First-principles data

## ordered Cs₀.₇₅Na₀.₂₅Cl (Pm-3m)
LDA results
elastic Debye temperature: 158.4 K

## calcium cyanamide (R-3m), pressurized to 6 GPa
PBEsol results
theoretical smallest direct gap: 4.126 eV

## YLuV₂O₈ (I-4m2)
PBEsol results
bulk modulus: 143 GPa

## alpha-calcium, (001) plane strained biaxially by -4.5%, remaining dimensions unchanged
PBEsol results
remark: doubtful
resistivity at 300 K: 16 μΩ cm
experiment: unstrained Ca (Fm-3m): resistivity 3.6 μΩ cm (273 K)

## ordered Sn₀.₅Ge₀.₂₅Si₀.₂₅ (P-4m2)
r2SCAN results
remark: doubtful: the gap is so narrow that the bands may be inverted
mean electron mass: 0.11 electron masses

## B2 YCu
PBEsol results
remark: without LO-TO splitting
top optical phonon: 147 cm⁻¹

## ordered Mg₀.₅Zn₀.₅Se (R-3m)
PBEsol results
remark: doubtful
mean electronic relative permittivity: 9.153
long-wavelength refractive index (mean over directions): 3.025

## B₄PN₃ (Cm)
GFN1-xTB (tight binding) results
Vickers hardness (empirical estimate): 35.35 GPa
longitudinal speed of sound in a polycrystal: 13.58 km/s
transverse speed of sound in a polycrystal: 8.488 km/s
elastic Debye temperature: 1427 K